crystal & space group & system & theory & calculated energy band gap [eV] \\
\hline
B$_3$PAsSb & No. 156 & uniaxial strain ∥ [0001]: +1.6% & DFT-HSE06 & 1.02 \\